Q: What does HSE06 ΔSCF on r²SCAN+rVV10 geometries give for a surface O atom (bonded to 3 Hf, and to Hf of the adsorbate; 1.3 Å below the adsorbate-free surface's top heavy atom) beside the adsorbed product of the step O-Hf(NMe2)3* + O → O-Hf(NMe2)2(NMeCH2)* + OH (earlier: Hf(NMe2)4 binds at O-H and loses NMe2 as HNMe2) on hydroxylated monoclinic HfO2(-111), with 2.3 terminal OH and 2.3 bridging OH per nm² (coverage 0.76 per nm²) (remark: its lab check passed, but had no case like this; the product may have lower forms)?
A: The BE(O 1s) relative to E_vac of the surface prior to adsorption (single-line experimental calibration) is 535.12 eV and the binding energy offset of the oxygen 1s photoemission peak from the substrate's own peak is -0.07 eV.